Computed values

## Fe4Ge (space group R-3m, rhombohedral)
DFT (r2SCAN) results
formation energy per atom: -0.06 eV/atom

## Lu5Zr3Co16 (space group P-43m, cubic)
DFT (r2SCAN) results
formation energy per atom: -0.20 eV/atom

## WMo7O24 (space group Cm, monoclinic)
r2SCAN+U results
formation energy per atom: -1.93 eV/atom

## AgIn6Se7 (space group R-3, rhombohedral)
DFT-PBEsol results
formation energy per atom: -0.43 eV/atom

## GeSi2N4 (space group Cc, monoclinic)
DFT (r2SCAN) results
formation energy per atom: -0.90 eV/atom

## BaCa3Sc2Ta2O12 (space group Pn-3, cubic)
DFT (r2SCAN) results
formation energy per atom: -3.48 eV/atom

## Li2ZnSnTe4 (space group I-4, tetragonal)
r2SCAN+rVV10 results
formation energy per atom: -0.65 eV/atom

## BeZr6Cl12 (space group R-3, rhombohedral)
DFT (r2SCAN) results
formation energy per atom: -1.90 eV/atom

## Zn(C2H3O2)2·2H2O (space group C2/c, monoclinic)
r2SCAN+rVV10 results
formation energy per atom: -0.85 eV/atom

## LaAgSn2(P2S6)2 (space group P1, triclinic)
DFT (r2SCAN) results
formation energy per atom: -0.65 eV/atom

## ScTi4N5 (space group I4/mmm)
DFT (r2SCAN) results
formation energy per atom: -1.97 eV/atom

## SrPb3Cu8O8 (space group P-1, triclinic)
r2SCAN+U results
formation energy per atom: -1.04 eV/atom

## Sc3Hf4Ir4Pt3Sb7 (space group R3m, rhombohedral)
DFT (r2SCAN) results
formation energy per atom: -1.15 eV/atom

## CsMg6Al5Te14 (space group P1)
DFT (r2SCAN) results
formation energy per atom: -0.87 eV/atom

## LiTiOF (space group Pc, monoclinic)
DFT (r2SCAN) results
formation energy per atom: -2.56 eV/atom

## Sn3As2Te (space group P-3m1, trigonal)
r2SCAN+rVV10 results
formation energy per atom: -0.12 eV/atom